Computed values

formula & space group & case & theory & remark & result \\
\hline
the reaction Ir(MeCp)(cod)* → Ir(MeCp)* + cod* on Ir(211) precovered with 7.7 NH per nm² & - & 1.82 nm² cell, cod: 1,5-cyclooctadiene & r²SCAN+rVV10//rev-vdW-DF2 & the same calculation in rev-vdW-DF2 missed its lab check on clean surfaces' barriers; DFT didn't follow the whole path & activation energy (E$_{a}$) relative to the adsorbed reactant state 1.53 eV; energy of the activated complex relative to the reactant in the gas phase 0.26 eV \\
C & Fd-3m & Mg on C's site next to a vacancy of C, charge -1, spin 3/2, about C2h symmetry, nucleus: C with 4 C at 1.53 to 1.55 Å, 2.41 Å from the atom with the most spin, mean of 4 alike, the lower in isotropic coupling's size of 2 such & DD-PBE0 on HSE06 geometries & the ground state is unsure & ¹³C isotropic hyperfine parameter a$_{iso}$ 6.45 MHz; ¹³C anisotropic hyperfine parameter b (A∥ = a + 2b) 1.22 MHz; N↑ − N↓ in the atom's Voronoi cell 0.025 electrons \\
GaAs (space group F-43m) doped with Hf to 1.4×10²¹ cm⁻³ (6.25% substitution of Ga) & - & periodically doped with neutral impurities, r2SCAN cell parameters from before doping, excluding SOC & HSE06 on r²SCAN geometries & not checked against measurements & net magnetisation per impurity atom 1 Bohr magnetons; on-site magnetic moment of hafnium 0.43 Bohr magnetons; magnetization on the sites adjacent to Hf -0.04 Bohr magnetons \\
a bilayer of H-WSeTe (Se-W-Te from the bottom) in AbA CbC stacking & - & sites lettered from the bottom, anions in capitals & DFT (LDA) & not checked against measurements & E$_{VBM}$ − E$_{vac}$ (top side) -4.376 eV; vacuum-aligned CBM (top-side vacuum reference) -3.438 eV \\
bare RuO2(110) & - & ordered monolayer of the thiol C6H6S (R-SH → RS* + H*, R = phenyl, H* on a surface anion), 2.55 molecules per nm², 1 per cell & rev-vdW-DF2 & this kind of calculation missed its lab check; r2SCAN+rVV10's magnetism here may be an artefact; without spin, though the layer may be magnetic & film thickness from the topmost atom of the uncoated substrate to the topmost atom of the monolayer, ignoring hydrogen 3.5 Å \\
Si0.5Ge0.5(100), with OH on each dimer's Si and H on its Ge, on alternate sides of the row & - & etch step (*GeH)(*Si)2Si(OH) + HCl(g) → (*Si)2SiCl(OH) + *GeH2 (HCl breaking the Si-Ge dimer bond), at a site where one Si atom starts bonded to O at 1.66, Si at 2.35, Si at 2.37, Ge at 2.47 Å, 1.22 nm² cell & RPBE//r²SCAN+rVV10 & not checked against measurements; one random arrangement of the alloy & adsorption energy before reaction (negative if bound) -0.14 eV; product energy with respect to the separated reactants -0.36 eV \\
amorphous Ga-Zn oxide (Ga:Zn = 1:5) & - & O atom (bonded to 4 Zn; 3.16 Å from the defect) at an O vacancy (charge 0; the missing O was bonded to 1 Ga and 3 Zn; nearest metals Zn at 1.5 Å, Zn at 1.6 Å, Zn at 1.6 Å, Ga at 2.6 Å and Zn at 3.2 Å) & DFT-r2SCAN & such values missed their lab check; a learned potential made the glass & ¹⁷O C_Q -2.09 MHz; EFG asymmetry parameter η 0.16 \\
hydroxylated hexagonal La$_{2}$O$_{3}$(0001) surface with 10.0 OH/nm² & - & band of the O-H stretch of hydrogen-bonded OH bonded to Hf and two La (one mode per cell) at the reacting site after the step O-HfCl3* + H2O → O-HfCl2(OH)* + HCl (earlier: HfCl4 binds at O-H and loses Cl as HCl), 1.2 nm² supercell & rev-vdW-DF2 & one of several forms of this termination; the product may have lower forms & average length of the stretching bonds 0.988 Å \\
F-43m 3C-SiC with 1.56% B occupancy of the Si site (7.6×10²⁰ cm⁻³) & - & periodically doped with neutral impurities, r2SCAN cell parameters from before doping, excluding SOC & DFT-r2SCAN & not checked against measurements & distance of the Fermi level below the top of the valence band when as many holes are added to the undoped host's rigid bands 0.096 eV; g(E$_{F}$) of the undoped host in the rigid-band model at equal hole concentration 1.1e+22 per eV per cm³ \\
amorphous SiO2 of ordinary density, built by bond switching & - & reaction Si-O + HBr → Si-Br + H-O of one molecule with one Si-O bond, at one 1.61 Å bond picked as typical, with the attacked Si bonded to 4 O, and the leaving O to 2 Si at an angle of 146° to the bond, in the product & r²SCAN+rVV10 & the glass is a bond-switching model; the attacked bond doesn't fully break & leaving-group distance d(Si–O_lg) at the attacked Si 2.09 Å; separation between the Si under attack and the incoming molecule's Br 2.24 Å; Br–H distance (Br from the molecule, H the transferred atom) 3.63 Å; d(O_leaving–H_transferred) 0.97 Å \\
pristine Mo(110) & - & band of the bend of CH bonded to two C and two Mo (mixed with the C-C stretch of CH bonded to two C and two Mo; the 6th highest in wavenumber of 7 such; 4 modes per cell) at the reacting site before the step C5H5* + H* → CpH (earlier: CpH dissociates at a bond to H), 1.1 nm² supercell & DFT-PBEsol & such values missed their lab check in r2SCAN+rVV10 & harmonic vibrational frequency (intensity-weighted average) 871 1/cm \\
one additional F atom incorporated in an amorphous Ta$_{50}$Si$_{20}$N$_{30}$ matrix & - & single-cell value, site of lowest energy, neighbors Ta (2.14 Å), Ta (2.17 Å), Ta (2.20 Å) & DFT-r2SCAN & a most stable site has a host atom moved to another place, and a lower one may have been missed; a learned potential made the glass & lowest of the three F vibrational frequencies with host atoms fixed 178 1/cm; partial-Hessian vibrational frequency (only the F atom displaced, middle of three modes) 353 1/cm; highest of the three normal-mode frequencies of fluorine in a rigid host 485 1/cm \\
HfZrO$_{4}$ & Pc, No. 7 & O self-interstitial (O$_{i}$), M$_{tot}$ = 0 μ_B at q = +2, M$_{tot}$ = 1 μ_B at q = +1, metastable state at q = +1 & HSE06 + one-dimensional multiphonon theory & one charge is never the lowest (negative U); the carrier changes its orbital on the way; the host also self-traps holes; such values missed their lab check badly, and real capture can be far faster & hole-capture cross section of the +1 charge state at 300 K, direct multiphonon process 3.8e-19 cm²; hole-capture cross section of the +1 charge state at 150 K, direct multiphonon process 4.7e-21 cm²; hole-capture cross section of the +1 charge state at 450 K, direct multiphonon process 3.6e-18 cm²; direct multiphonon hole capture coefficient at 300 K for the defect in charge state +1 2.8e-12 cm³/s; apparent activation energy E$_{σ}$ for hole capture at charge +1, from the cross-section near 300 K 0.16 eV \\
the reaction Al(CH3CH(CH2)CH3)2(Cp)* → Al(CH3CH(CH2)CH3)(Cp)* + CH3CH(CH2)CH3* on Al-terminated Ni2Al3(10-11) & - & - & harmonic transition-state theory on RPBE//rev-vdW-DF2 & - & log10(k$_{rev}$/s⁻¹) at 300 °C, per site at unit coverages 4.1; log10 of the reaction probability per gas-surface collision at 300 °C -10.3 \\
gaseous AlOBr & - & name: bromooxoaluminium & G0W0@ωB97X-D3(BJ)//ωB97X-D3(BJ) & - & binding energy of the occupied level numbered 1 from the HOMO, degenerate sets counted once 10.2 eV \\
fluorinated wurtzite ZnO(10-10) with 11.9 F/nm² & - & ligand transfer F* + SiCl2(CH3)2 → Cl* + SiFCl(CH3)2, which hands Cl to a top Zn atom (originally bonded to 4 F and 1 O), surface unit cell of 1.34 nm² & RPBE//r²SCAN+rVV10 & not checked against measurements; the surface is metastable, as it has a lower form & ΔE$_{min}$ of the bound states found relative to the separated reactants -0.44 eV; energy change from the most tightly bound state found to the separated products -0.38 eV \\
InP & F-43m & As on In's site at the In core of the 30° Shockley partial, Burgers vector 1/6⟨112⟩, line along ⟨110⟩, glide plane (111), core structure: glide set, with its core atoms paired along the line, one defect per 16.7 Å of line & DFT-r2SCAN & - & d$_{NN}$(As), bulk, q = +1 2.47 Å; q_Löwdin(As), bulk, defect charge +1 0.35 e; m$_{Hirshfeld}$(As) in the bulk, q = +1 0.09 Bohr magnetons \\
tetragonal ZrSiO$_{4}$ & I4$_{1}$/amd, No. 141 & Al–Al complex (Al$_{Si}$–Al$_{Si}$), charge -1, spin 1/2, about Cs symmetry, nucleus: Zr with 8 O at 2.11 to 2.34 Å, 2.34 Å from the atom with the most spin & DD-PBE0 on HSE06 geometries & this charge is never the stable one; the isotropic part lacks core polarization & axial hyperfine parameter b of ⁹¹Zr (defined by A∥ = a + 2b) 0.35 MHz \\
GaN & - & Be–As complex (Be$_{Ga}$–As$_{N}$), charge +1, Cs symmetry, local vibrational mode: the 2nd highest of 7 & PBEsol at r²SCAN's lattice & the structure may be metastable in r2SCAN; the structure changed as it relaxed; may lie within the host's longitudinal optical band & vibrational frequency in the harmonic approximation 751 1/cm \\
polar orthorhombic (Pca21) Hf0.5Zr0.5O2 with Sr on 3.12% of the cation sites and compensating vacancies on 1.56% of the O sites & - & (001) film at -2% biaxial strain, one quasi-random Zr16Hf15SrO63 cell, lowest unconstrained path found for polarization reversal in 32 formula units & DFT (LDA) & not checked against measurements & polarisation switching barrier 30.1 meV per formula unit \\
NH$_{3}$(ads) → NH$_{2}$(ads) + H(ads) on Al/Cu-terminated η2-CuAl(001) in the b < c < a axis setting & - & - & optB88-vdW//rev-vdW-DF2 & the same calculation in rev-vdW-DF2 missed its lab check & activation energy (E$_{a}$) relative to the adsorbed reactant state 0.86 eV; energy of the activated complex relative to the reactant in the gas phase -0.26 eV \\
O migration at W(100) (toward the bulk) & - & 1.2 O/nm², most stable surface site → most stable subsurface site within the top 2.15 Å & BEEF-vdW on rescaled rev-vdW-DF2 geometries & the same calculation in rev-vdW-DF2 missed its lab check & effective barrier for the overall process, ZPE not included 4.99 eV \\
amorphous form of Ga$_{2}$O$_{3}$ & - & O atom (bonded to 4 Ga; 3.47 Å from the defect) at an O vacancy holding one H (charge +1; as H on metal; the missing O was bonded to 3 Ga; nearest metals Ga at 1.9 Å, Ga at 2.2 Å, Ga at 2.6 Å, Ga at 2.7 Å and Ga at 2.9 Å) & DFT-r2SCAN & not checked against measurements; a learned potential made the glass; without the cell's charged background, about 0.2 eV higher per unit of positive charge; with the core hole its sign may differ & O 1s binding energy shift in the initial-state approximation, relative to the O mean in the pristine film -0.11 eV; ΔE$_{B}$(O 1s, initial state) with respect to the same site in the defect-free cell 0.00 eV \\
AlN & - & vacancy–Zn complex (V$_{Al}$–Zn$_{Al}$), charge -1, spin 3/2, about Cs symmetry, nucleus: Al with 4 N at 1.87 to 1.89 Å, 3.75 Å from the atom with the most spin, mean of 2 alike & r²SCAN on HSE06 geometries & the isotropic part lacks core polarization & ²⁷Al Fermi contact coupling A$_{iso}$ -8.87 MHz; ²⁷Al anisotropic hyperfine constant b (A∥ = a + 2b) 0.29 MHz \\
gaseous CrO(OH)(OiPr) & - & name: hydroxo(isopropoxo)oxochromium & ωB97M-V//ωB97X-D3(BJ) & not checked against measurements & adiabatic ionization energy (AIE) 8.77 eV \\
Ni(CH$_{2}$CHCH$_{2}$)$_{2}$ adsorbed on a silicon-terminated NiSi$_{2}$(111) slab precovered with 5.2 iodine atoms per nm² & - & 1.15 nm² surface supercell & r²SCAN+rVV10//rev-vdW-DF2 & the same calculation in rev-vdW-DF2 missed its lab check on clean surfaces & energy of adsorption (negative = exothermic) -2.07 eV; adsorption energy difference from the bare surface (positive if weaker) 1.11 eV \\
hydroxylated α-Al2O3(0001), with 15.3 bridging OH per nm² & - & reaction O-InMe2* + H2O → O-InMe(OH)* + CH4 (co-reactant's ligand exchange; following O-H* + InMe3 → O-InMe2* + CH4; the grafted In is bonded to one O and one OH of the surface), 1.37 nm² cell & HSE06-D3(BJ)//r²SCAN+rVV10 & - & post-reaction slab LUMO (vs. vacuum, any volatile product removed) -1.02 eV \\
reaction Ta(CH$_{3}$)$_{3}$Cl$_{2}$* + H* → Ta(CH$_{3}$)$_{2}$Cl$_{2}$* + CH$_{4}$* on Al-terminated Al$_{3}$Ta(110) precovered with 17.2 H per nm² & - & 1.4 nm² surface supercell & rev-vdW-DF2 & this method missed its lab check on clean surfaces' barriers; the surface itself rearranges; the layer rearranges into a higher form than its reference, and a lower one may exist; the barrier may be too high, as the path starts above the reactants' lowest state; the search may have missed a lower arrangement of the layer; may include a further rebuilding of the surface & E$_{act}$ vs. separately adsorbed reactants 2.69 eV \\
the reaction CH2CCHC(CH2)O* → CH2C(O)CHCCH* + H* on Al/Ru-terminated RuAl(110) & - & - & harmonic transition-state theory on RPBE//rev-vdW-DF2 & - & log10(k$_{f}$/s⁻¹) at 200 °C 11.6; log10(k$_{f}$/s⁻¹) at 300 °C 11.9; log10(k$_{f}$/s⁻¹) at 400 °C 12.1; log10(k$_{rev}$/s⁻¹) at 300 °C, per site at unit coverages 8.1 \\
baddeleyite-type HfO$_{2}$ & - & Zr–W complex (Zr$_{Hf}$–W$_{Hf}$), charge +1, spin 1/2, about C1 symmetry, nucleus: Hf with 7 O at 2.03 to 2.24 Å, 3.3 Å from the atom with the most spin & PBEsol on HSE06 geometries & hardly checked against measurements for such a metal; the isotropic part lacks core polarization & A$_{iso}$(¹⁷⁷Hf) 11.0 MHz; ¹⁷⁷Hf dipolar HFC A$_{dip}$ (A∥ = A$_{iso}$ + 2A_dip) 0.54 MHz \\
amorphous mixed oxide of indium, gallium and zinc in the atomic proportions 4:1:1 & - & O atom (bonded to 1 In, 1 Ga and 2 Zn; 3.16 Å from the defect) at interstitial H (charge +1; as a hydroxyl; nearest metals Ga at 2.7 Å, Ga at 2.7 Å, In at 2.8 Å, In at 2.8 Å and In at 3.0 Å) & LAK on r²SCAN geometries & such values missed their lab check; a learned potential made the glass & ¹⁷O C_Q -2.89 MHz \\
a free-standing (100) film of 6 cation layers cut from β (C2/m) Ga2O3 & - & indexed on a 12.2 × 3.0 × 5.8 Å cell, 2×1 cell, bare, doped with 2 Mg for Ga and 1 O vacancy per 35 Å² cell, dopants in the outermost cation layer & LDA on r²SCAN+rVV10 geometries & the same calculation in r2SCAN+rVV10 missed its lab check & segregation energy relative to the film midplane, with E$_{seg}$ < 0 meaning segregation is favourable -0.350 eV per Mg \\